gas-phase dissociation VO(OiPr)2⁺ → V(OiPr)2⁺ + O | ωB97M-V//ωB97X-D3(BJ) (remark: not checked against measurements) | 0 K dissociation energy: 4.70 eV
gas-phase dissociation MoCl5(NH2)⁺ (rearranged) → MoCl5⁺ + NH2 | ωB97M-V//ωB97X-D3(BJ) (remark: not checked against measurements) | 0 K dissociation energy: 2.23 eV
loss of neutral NH2 from CrO2(NH2)2⁻ to form CrO2(NH2)⁻ in the gas phase | ωB97M-V//ωB97X-D3(BJ) (remark: not checked against measurements; unsure, as CCSD(T) disagrees; the double hybrid and the other functionals disagree) | 0 K dissociation energy: 2.48 eV
gas-phase dissociation BMe2(OSiH3)⁺ → BMe2 + SiH3O⁺ (rearranged) | ωB97M-V//ωB97X-D3(BJ) (remark: not checked against measurements) | 0 K dissociation energy: 3.13 eV
ScCl3(NH3)⁻(g) → ScCl2(NH3)(g) + Cl⁻(g) | ωB97M-V//ωB97X-D3(BJ) (remark: not checked against measurements) | 0 K dissociation energy: 2.38 eV
loss of neutral CO from IrBr(CO)2⁻ to form IrBr(CO)⁻ in the gas phase | ωB97M-V//ωB97X-D3(BJ) (remark: not checked against measurements) | 0 K dissociation energy: 1.15 eV
dissociation of gaseous GaH2(NH2)⁺ into GaH(NH2) and H⁺ | ωB97M-V//ωB97X-D3(BJ) (remark: not checked against measurements) | 0 K dissociation energy: 7.76 eV
the gas-phase dissociation ReBr4⁺ → ReBr3 + Br⁺ | ωB97M-V//ωB97X-D3(BJ) (remark: not checked against measurements) | 0 K dissociation energy: 6.23 eV
the gas-phase dissociation InMe2(NMe2)⁺ → InMe2 + NMe2⁺ | ωB97M-V//ωB97X-D3(BJ) (remark: not checked against measurements; a ground state's spin is unsure; the ion is taken intact, though it has a lower isomer) | 0 K dissociation energy: 4.56 eV
gas-phase dissociation In(EtCp)Me2⁻ (rearranged) → InMe2 + EtCp⁻ | ωB97M-V//ωB97X-D3(BJ) (remark: not checked against measurements) | 0 K dissociation energy: 1.39 eV
gas-phase dissociation HfF4(NMe3)⁺ (in loosely held pieces) → HfF4⁺ + NMe3 | ωB97M-V//ωB97X-D3(BJ) (remark: not checked against measurements) | 0 K dissociation energy: 6.52 eV
the gas-phase dissociation COS⁻ → CS + O⁻ | ωB97M-V//ωB97X-D3(BJ) (remark: not checked against measurements; the ion is at best metastable) | 0 K dissociation energy: 5.48 eV